Relaxed structures from a DFT study of one Ga atom on free-standing monolayer 1H-WSe2 with a vacancy of one W and three of its Se neighbours (cut from the upper face)

They can include metastable forms and reference structures, such as a clean host or a free molecule. Learned potentials proposed many of the starting structures, and made any amorphous part.

A slab (GaSe51W26, net moment 1 μB), relaxed in r2SCAN+rVV10:
78
Lattice="14.8463 8.5715 0 -14.8463 8.5715 0 0 0 17" pbc="T T F"
Ga -12.796 7.446 6.372
Se -3.282 1.898 7.138
Se -1.666 4.813 7.141
Se 4.928 4.73 7.244
Se 1.681 4.808 7.156
Se -3.311 7.634 7.238
Se 3.309 7.641 7.246
Se 6.585 7.619 7.241
Se 9.863 7.611 7.151
Se 0.002 7.66 7.223
Se -8.276 10.457 7.25
Se -4.963 10.464 7.248
Se -1.639 10.511 7.247
Se -6.619 13.316 7.235
Se -3.297 13.3 7.18
Se 0.074 13.425 7.25
Se -4.952 4.743 7.261
Se -9.927 7.573 7.266
Se -6.609 7.602 7.274
Se -11.607 10.348 7.263
Se 1.653 10.51 7.251
Se 4.959 10.493 7.272
Se 8.262 10.482 7.263
Se 6.598 13.33 7.296
Se 3.316 13.383 7.273
Se 0.064 1.718 7.435
Se -1.364 16.271 7.6
W -1.602 2.917 8.727
W 11.525 8.517 8.745
W 1.594 2.966 8.793
W 0.004 5.709 8.846
W -1.718 14.253 8.831
W -4.877 2.815 8.893
W -6.584 5.7 8.944
W -3.277 5.713 8.893
W 3.28 5.719 8.9
W 6.579 5.709 8.897
W -8.27 8.564 8.929
W -4.95 8.569 8.922
W -1.655 8.589 8.895
W 1.653 8.594 8.903
W 4.954 8.576 8.923
W 8.263 8.551 8.898
W -9.938 11.395 8.907
W -6.617 11.413 8.907
W -3.316 11.442 8.908
W 3.297 11.449 8.928
W 6.617 11.421 8.944
W 0.008 11.477 8.911
W -4.928 14.292 8.862
W -9.906 5.721 8.964
W -11.584 8.452 8.981
W 1.689 14.363 8.968
Se -13.541 7.827 10.269
Se -3.039 1.774 10.465
Se 3.136 1.912 10.528
Se -1.598 4.702 10.508
Se 8.257 4.774 10.541
Se -0.006 7.607 10.537
Se 9.978 7.616 10.52
Se -4.892 4.716 10.571
Se 4.926 4.742 10.56
Se 1.593 4.756 10.551
Se -9.917 7.639 10.628
Se -6.596 7.618 10.595
Se -3.283 7.61 10.571
Se 3.289 7.619 10.574
Se 6.614 7.608 10.573
Se 8.316 10.45 10.573
Se -8.284 10.481 10.58
Se -4.958 10.482 10.579
Se -1.647 10.498 10.563
Se 1.632 10.497 10.579
Se 4.95 10.475 10.598
Se 3.257 13.348 10.615
Se 6.617 13.321 10.616
Se -3.314 13.376 10.564
Se -0.065 13.44 10.565

A slab (GaSe51W26, net moment 1 μB), relaxed in r2SCAN+rVV10:
78
Lattice="14.8463 8.5715 0 -14.8463 8.5715 0 0 0 17" pbc="T T F"
Ga -1.229 1.05 5.867
Se -1.657 4.82 7.647
Se 9.802 7.589 7.614
Se -3.335 13.259 7.641
Se 1.679 4.779 7.697
Se 0.009 7.649 7.746
Se 6.575 7.628 7.749
Se -11.561 10.397 7.74
Se -4.968 10.445 7.748
Se 11.595 10.436 7.677
Se -1.634 10.492 7.74
Se -6.649 13.294 7.716
Se 0.065 13.4 7.729
Se -1.577 16.17 7.722
Se -4.951 4.749 7.771
Se 4.926 4.744 7.756
Se -8.26 4.771 7.813
Se -9.947 7.599 7.785
Se -6.614 7.597 7.781
Se -3.312 7.626 7.756
Se 3.305 7.639 7.759
Se -8.272 10.446 7.763
Se 1.665 10.504 7.756
Se 4.96 10.497 7.78
Se 8.263 10.495 7.764
Se 3.306 13.38 7.764
Se 0.066 1.591 8.194
W 11.505 8.389 9.195
W -1.559 2.974 9.267
W -4.956 14.275 9.324
W -1.771 14.281 9.255
W -4.882 2.822 9.397
W 1.689 2.941 9.36
W -3.273 5.704 9.412
W 0 5.701 9.375
W 3.282 5.727 9.421
W 6.585 5.711 9.4
W -8.266 8.553 9.441
W -4.958 8.562 9.433
W -1.654 8.587 9.406
W 1.658 8.596 9.42
W 4.95 8.582 9.433
W 8.27 8.556 9.393
W -9.923 11.408 9.421
W -6.613 11.41 9.409
W -3.312 11.434 9.391
W 0.004 11.467 9.398
W 3.303 11.455 9.434
W -6.581 5.703 9.455
W -11.566 8.562 9.466
W 6.618 11.421 9.452
W 1.692 14.318 9.453
W 4.913 14.301 9.469
Se 1.147 16.455 10.401
Se 11.813 10.275 10.907
Se 8.261 4.769 11.037
Se 9.982 7.577 11.011
Se -3.316 13.395 11.02
Se -0.115 13.467 11.009
Se 3.201 1.923 11.09
Se -4.893 4.707 11.084
Se -1.604 4.715 11.06
Se -8.245 4.759 11.118
Se 1.608 4.766 11.079
Se 4.941 4.757 11.075
Se -6.598 7.613 11.113
Se -3.287 7.611 11.081
Se -0.004 7.614 11.054
Se 3.294 7.628 11.092
Se 6.623 7.615 11.073
Se -9.95 7.655 11.129
Se -8.265 10.478 11.087
Se -4.947 10.488 11.079
Se -1.646 10.506 11.062
Se 1.629 10.51 11.083
Se 4.953 10.482 11.107
Se 8.325 10.451 11.076
Se 3.238 13.353 11.133

A slab (GaSe51W26, net moment 1 μB), relaxed in r2SCAN+rVV10:
78
Lattice="14.8463 8.5715 0 -14.8463 8.5715 0 0 0 17" pbc="T T F"
Se -1.561 16.149 6.746
Se 0.079 1.841 6.75
Se -1.655 4.745 6.814
Se 1.668 4.767 6.819
Se 9.905 7.628 6.813
Se 11.552 10.47 6.844
Se -3.298 13.31 6.818
Se 4.937 4.743 6.882
Se -4.956 4.75 6.901
Se -9.944 7.592 6.885
Se -6.611 7.609 6.909
Se -3.305 7.607 6.891
Se 0.001 7.631 6.873
Se 3.306 7.619 6.893
Se 6.602 7.626 6.891
Se -11.573 10.389 6.875
Se -8.262 10.462 6.89
Se -4.948 10.465 6.893
Se -1.641 10.491 6.882
Se 1.652 10.491 6.89
Se 4.949 10.488 6.909
Se 8.251 10.484 6.901
Se -6.611 13.322 6.873
Se 6.584 13.339 6.934
Se 0.06 13.396 6.874
Se 3.296 13.384 6.885
W -1.567 2.846 8.438
W 1.581 2.889 8.437
W 11.594 8.499 8.437
W -1.715 14.326 8.435
W 4.924 2.842 8.543
W -3.275 5.681 8.544
W -0.003 5.68 8.501
W 3.279 5.692 8.545
W 6.592 5.71 8.542
W 9.922 5.729 8.5
W -1.652 8.575 8.542
W 1.651 8.575 8.549
W 8.285 8.562 8.544
W -6.603 11.421 8.549
W -3.292 11.453 8.545
W -0.002 11.454 8.542
W -6.591 5.71 8.58
W -11.553 8.525 8.578
W -8.279 8.56 8.559
W -4.948 8.564 8.563
W 4.952 8.57 8.563
W 6.603 11.42 8.58
W 9.918 11.413 8.554
W 3.291 11.457 8.558
W 1.684 14.311 8.578
W 4.911 14.305 8.585
Ga 14.215 8.928 8.693
Se -13.567 7.831 9.835
Se 11.681 10.395 10.146
Se 3.162 1.922 10.164
Se -4.916 4.737 10.227
Se -1.593 4.667 10.178
Se 1.588 4.706 10.183
Se 4.938 4.745 10.209
Se 8.269 4.776 10.186
Se -6.607 7.625 10.231
Se -3.283 7.595 10.212
Se -0.005 7.589 10.187
Se 3.29 7.6 10.214
Se 6.625 7.612 10.211
Se 10.005 7.612 10.177
Se -8.272 10.48 10.213
Se -4.939 10.489 10.214
Se -1.643 10.49 10.209
Se 1.631 10.491 10.213
Se 4.937 10.476 10.231
Se 8.283 10.455 10.227
Se 6.59 13.335 10.241
Se -3.284 13.411 10.182
Se -0.087 13.441 10.162
Se -9.947 7.653 10.254
Se 3.242 13.355 10.253

A slab (GaSe51W26, net moment 1 μB), relaxed in r2SCAN+rVV10:
78
Lattice="14.8463 8.5715 0 -14.8463 8.5715 0 0 0 17" pbc="T T F"
Se -3.316 1.914 6.753
Se -1.669 4.782 6.797
Se 1.694 4.799 6.816
Se 9.871 7.626 6.797
Se -11.516 10.468 6.829
Se -3.309 13.276 6.816
Se 0.022 13.31 6.828
Se -8.272 4.776 6.928
Se -4.965 4.752 6.9
Se 4.958 4.768 6.889
Se -9.942 7.627 6.901
Se -6.617 7.61 6.914
Se -3.317 7.614 6.889
Se 0.001 7.633 6.879
Se 3.31 7.641 6.897
Se 6.593 7.637 6.889
Se -8.253 10.471 6.898
Se -4.962 10.455 6.897
Se -1.651 10.465 6.889
Se 1.651 10.483 6.899
Se 4.947 10.497 6.913
Se 8.249 10.495 6.9
Se -6.609 13.325 6.879
Se 3.27 13.368 6.901
Se 0.082 1.782 6.989
Se -1.502 16.181 6.993
Ga -13.834 7.987 7.44
W -1.635 2.858 8.372
W 1.683 2.921 8.437
W 11.553 8.559 8.373
W -1.688 14.223 8.438
W -4.893 2.825 8.532
W 4.934 2.865 8.549
W -3.284 5.696 8.54
W 0.004 5.685 8.501
W 3.296 5.723 8.55
W 6.602 5.73 8.549
W -1.662 8.559 8.549
W 8.271 8.566 8.54
W -0.014 11.437 8.549
W -4.92 14.297 8.501
W -9.947 5.743 8.578
W -6.601 5.709 8.579
W -8.273 8.57 8.572
W -4.956 8.56 8.571
W 1.649 8.576 8.557
W 4.955 8.584 8.571
W -11.541 8.655 8.555
W -6.603 11.426 8.557
W -3.309 11.426 8.55
W 6.601 11.433 8.579
W 3.288 11.45 8.572
W 1.58 14.238 8.555
Se -13.489 7.788 9.982
Se -3.078 1.778 10.113
Se -1.604 4.661 10.142
Se 10.007 7.63 10.143
Se 3.194 1.958 10.215
Se -4.915 4.721 10.213
Se 1.614 4.736 10.181
Se -8.27 4.774 10.236
Se 4.952 4.771 10.214
Se 8.276 4.787 10.192
Se -9.954 7.65 10.247
Se -6.612 7.617 10.24
Se -3.294 7.588 10.221
Se -0.007 7.582 10.192
Se 3.295 7.619 10.226
Se 6.627 7.63 10.221
Se -8.268 10.486 10.226
Se -4.951 10.479 10.227
Se -1.657 10.469 10.214
Se 1.631 10.488 10.226
Se 4.944 10.488 10.24
Se 8.3 10.467 10.213
Se -3.294 13.377 10.182
Se -0.098 13.397 10.215
Se 3.244 13.367 10.247

A slab (GaSe51W26, net moment 1 μB), relaxed in r2SCAN+rVV10:
78
Lattice="14.8463 8.5715 0 -14.8463 8.5715 0 0 0 17" pbc="T T F"
Se -0.015 2.047 6.638
Se 1.764 16.108 6.639
Se -3.302 1.906 6.91
Se 3.319 1.917 6.902
Se -1.676 4.834 6.901
Se 1.672 4.804 6.903
Se -9.85 7.619 6.903
Se 9.838 7.607 6.924
Se -3.341 13.29 6.924
Se -0.001 13.332 6.909
Se 3.348 13.276 6.901
Se -4.947 4.74 7.016
Se 8.224 4.749 7.029
Se 4.944 4.758 7.006
Se -6.59 7.61 7.028
Se -3.309 7.63 7.029
Se 3.294 7.633 7.028
Se 6.573 7.615 7.032
Se -0.005 7.662 7.002
Se -8.255 10.476 7.006
Se -4.966 10.458 7.031
Se -1.654 10.49 7.03
Se 1.631 10.49 7.016
Se 4.953 10.464 7.03
Se 8.257 10.467 7.03
Se 6.633 13.309 7.002
Se 13.449 7.766 7.457
W -1.549 2.894 8.433
W 1.731 14.356 8.433
Ga 0.625 0.362 8.512
W 1.559 2.869 8.468
W -11.583 8.488 8.468
W 4.918 2.84 8.646
W -9.912 5.727 8.601
W 0.003 5.697 8.601
W 9.922 5.73 8.647
W 11.441 8.535 8.552
W -1.735 14.213 8.551
W -4.893 2.825 8.659
W -6.589 5.7 8.685
W -3.281 5.694 8.666
W 3.273 5.693 8.661
W 6.57 5.71 8.69
W 8.251 8.545 8.686
W -8.281 8.561 8.661
W -4.957 8.563 8.704
W -1.654 8.582 8.688
W 1.641 8.588 8.685
W 4.936 8.57 8.704
W -6.617 11.408 8.69
W -3.322 11.446 8.685
W 6.604 11.421 8.688
W -0.001 11.494 8.658
W 3.29 11.456 8.666
Se -3.031 1.805 10.21
Se 3.117 1.8 10.19
Se 0.047 13.617 10.21
Se 1.584 4.647 10.261
Se -4.915 4.72 10.336
Se -1.582 4.657 10.251
Se 4.903 4.724 10.337
Se -8.282 4.78 10.32
Se 8.256 4.768 10.325
Se -10.03 7.621 10.261
Se -6.635 7.608 10.348
Se -0.002 7.583 10.32
Se 3.27 7.594 10.348
Se 9.943 7.612 10.334
Se -8.305 10.457 10.337
Se -1.638 10.521 10.337
Se 1.629 10.528 10.336
Se 8.292 10.466 10.337
Se -3.284 13.378 10.334
Se 3.241 13.446 10.251
Se -3.289 7.592 10.351
Se 6.592 7.613 10.362
Se -4.958 10.475 10.362
Se 4.929 10.5 10.352

A slab (GaSe51W26, net moment 1 μB), relaxed in r2SCAN+rVV10:
78
Lattice="14.8463 8.5715 0 -14.8463 8.5715 0 0 0 17" pbc="T T F"
Se -13.06 7.562 6.638
Se 13.072 7.562 6.638
Se -3.294 1.907 6.911
Se -1.661 4.821 6.924
Se 1.674 4.821 6.923
Se -9.815 7.606 6.901
Se 9.829 7.606 6.902
Se -11.539 10.479 6.909
Se -3.318 13.293 6.903
Se 0.006 13.312 6.902
Se 3.331 13.293 6.903
Se -8.202 4.745 7.002
Se 8.215 4.745 7.002
Se -4.929 4.76 7.03
Se 4.942 4.76 7.03
Se -6.578 7.623 7.03
Se -3.302 7.644 7.032
Se 0.006 7.648 7.029
Se 3.314 7.644 7.032
Se 6.591 7.623 7.03
Se -8.263 10.486 7.017
Se -4.956 10.475 7.029
Se -1.642 10.483 7.006
Se 1.654 10.484 7.006
Se 4.969 10.475 7.029
Se 8.276 10.486 7.017
Se 0.006 1.613 7.456
W -11.559 8.466 8.433
W 11.572 8.466 8.434
W -1.699 14.36 8.468
W 1.712 14.361 8.468
Ga 0.005 16.421 8.508
W -1.663 2.968 8.552
W 1.676 2.969 8.551
W -9.908 5.722 8.601
W 0.007 5.687 8.647
W 0.006 11.464 8.646
W -4.925 14.293 8.602
W -4.885 2.826 8.659
W -6.582 5.714 8.689
W -3.267 5.726 8.686
W 3.28 5.726 8.686
W 6.594 5.714 8.689
W -8.27 8.566 8.666
W -4.947 8.583 8.705
W -1.653 8.599 8.69
W 1.666 8.599 8.69
W 4.96 8.584 8.705
W 8.282 8.566 8.666
W -9.948 11.398 8.659
W -6.61 11.428 8.685
W 6.623 11.428 8.685
W -3.286 11.463 8.661
W 3.299 11.463 8.661
Se -11.764 10.294 10.209
Se 11.777 10.294 10.211
Se 0.006 13.544 10.189
Se -4.91 4.73 10.338
Se -1.612 4.727 10.334
Se 1.625 4.726 10.334
Se 4.923 4.73 10.338
Se -8.273 4.783 10.321
Se 8.286 4.783 10.321
Se -10.018 7.613 10.251
Se 0.006 7.61 10.325
Se 10.03 7.613 10.252
Se -8.296 10.468 10.337
Se -4.934 10.515 10.349
Se -1.632 10.536 10.337
Se 1.645 10.536 10.337
Se 4.947 10.515 10.349
Se 8.309 10.468 10.337
Se -3.226 13.449 10.261
Se 3.238 13.449 10.261
Se -6.622 7.625 10.352
Se -3.289 7.628 10.363
Se 3.302 7.628 10.362
Se 6.635 7.625 10.352

A slab (GaSe51W26, net moment 1 μB), relaxed in r2SCAN+rVV10:
78
Lattice="14.8463 8.5715 0 -14.8463 8.5715 0 0 0 17" pbc="T T F"
Se -3.228 1.884 6.449
Se -1.639 4.833 6.418
Se 9.829 7.609 6.411
Se -3.32 13.294 6.436
Se 8.217 4.746 6.498
Se -4.922 4.755 6.549
Se 1.698 4.793 6.465
Se 4.945 4.764 6.526
Se -3.291 7.648 6.526
Se 6.594 7.648 6.525
Se 0.025 7.672 6.512
Se 3.321 7.663 6.524
Se -11.552 10.411 6.512
Se -8.256 10.469 6.536
Se -4.947 10.47 6.526
Se -1.616 10.523 6.512
Se 1.676 10.537 6.532
Se 8.294 10.511 6.542
Se 3.333 13.406 6.534
Se 0.088 13.452 6.514
Se -1.587 16.186 6.465
Se -8.233 4.788 6.584
Se -9.926 7.615 6.553
Se -6.593 7.613 6.553
Se 4.982 10.52 6.551
Se 0.07 1.595 6.935
W -1.534 2.978 8.028
W 11.546 8.419 7.984
W -1.75 14.336 8.042
W 1.676 2.943 8.113
W 0.021 5.721 8.14
W 9.902 5.725 8.118
W -4.843 2.823 8.175
W 4.934 2.859 8.191
W -9.907 5.748 8.242
W -6.558 5.718 8.228
W -3.25 5.727 8.182
W 3.302 5.749 8.187
W 6.598 5.73 8.177
W -11.55 8.574 8.233
W -8.247 8.573 8.21
W -4.937 8.58 8.204
W -1.635 8.612 8.177
W 1.673 8.618 8.186
W 4.963 8.603 8.203
W 8.282 8.578 8.175
W -6.597 11.431 8.186
W 6.641 11.441 8.227
W -3.287 11.454 8.173
W 0.013 11.505 8.175
W 3.325 11.481 8.204
W 1.733 14.347 8.233
Se -13.674 7.901 9.2
Se -2.991 1.732 9.704
Se -1.578 4.736 9.822
Se 1.627 4.777 9.837
Se 4.95 4.776 9.847
Se 8.265 4.784 9.822
Se 0.017 7.632 9.82
Se 6.627 7.635 9.848
Se 9.971 7.6 9.798
Se -1.623 10.525 9.84
Se 1.645 10.534 9.848
Se -3.311 13.401 9.809
Se -0.073 13.501 9.792
Se 3.202 1.94 9.853
Se -4.866 4.726 9.855
Se -8.22 4.778 9.892
Se -6.579 7.631 9.884
Se -3.264 7.632 9.852
Se 3.306 7.649 9.86
Se -9.932 7.677 9.898
Se -8.255 10.496 9.858
Se -4.932 10.501 9.852
Se 4.971 10.501 9.878
Se 8.345 10.474 9.854
Se 3.273 13.371 9.91
Ga -1.952 15.969 10.589

A slab (GaSe51W26, net moment 1 μB), relaxed in r2SCAN+rVV10:
78
Lattice="14.8463 8.5715 0 -14.8463 8.5715 0 0 0 17" pbc="T T F"
Ga 1.995 15.985 6.375
Se -3.3 1.905 7.138
Se -1.677 4.809 7.15
Se 9.841 7.619 7.149
Se 4.912 4.742 7.247
Se 1.666 4.798 7.171
Se 8.206 4.751 7.23
Se -3.322 7.64 7.242
Se 3.291 7.647 7.249
Se 6.568 7.629 7.241
Se -0.011 7.659 7.231
Se -4.977 10.469 7.249
Se -1.65 10.518 7.247
Se -3.325 13.299 7.169
Se -8.261 4.77 7.297
Se -4.964 4.754 7.263
Se -9.944 7.584 7.272
Se -6.623 7.61 7.275
Se -11.611 10.365 7.259
Se -8.29 10.465 7.252
Se 1.638 10.518 7.252
Se 4.944 10.502 7.275
Se 8.247 10.494 7.263
Se 0.065 13.447 7.261
Se 3.307 13.391 7.271
Se 0.055 1.669 7.525
Se -1.427 16.256 7.507
W -1.626 2.912 8.74
W 11.51 8.522 8.738
W 1.605 2.954 8.816
W -1.762 14.278 8.811
W -4.891 2.824 8.894
W 4.896 2.834 8.911
W -6.598 5.71 8.945
W -3.29 5.72 8.897
W -0.01 5.708 8.857
W 3.265 5.728 8.906
W 6.566 5.718 8.898
W 9.897 5.725 8.855
W -8.283 8.572 8.93
W -4.964 8.575 8.924
W -1.669 8.598 8.898
W 1.639 8.603 8.907
W 4.938 8.583 8.924
W 8.247 8.561 8.897
W -6.631 11.423 8.907
W 6.603 11.431 8.945
W -3.328 11.451 8.905
W -0.006 11.487 8.911
W 3.281 11.459 8.93
W -9.922 5.728 8.965
W -11.603 8.483 8.976
W 1.703 14.38 8.978
Se -13.556 7.826 10.279
Se 3.143 1.917 10.55
Se -1.618 4.704 10.515
Se 8.242 4.782 10.54
Se -0.02 7.614 10.541
Se 9.963 7.619 10.514
Se 11.781 10.339 10.47
Se -0.091 13.466 10.546
Se -4.907 4.725 10.574
Se -8.243 4.759 10.618
Se 1.585 4.762 10.56
Se 4.915 4.754 10.564
Se -6.611 7.627 10.598
Se -3.297 7.619 10.574
Se 3.275 7.629 10.579
Se 6.6 7.617 10.573
Se -9.939 7.652 10.623
Se -8.293 10.489 10.581
Se -4.969 10.492 10.578
Se -1.66 10.511 10.563
Se 1.615 10.51 10.581
Se 4.936 10.483 10.598
Se 8.301 10.458 10.573
Se -3.333 13.39 10.559
Se 3.252 13.352 10.625
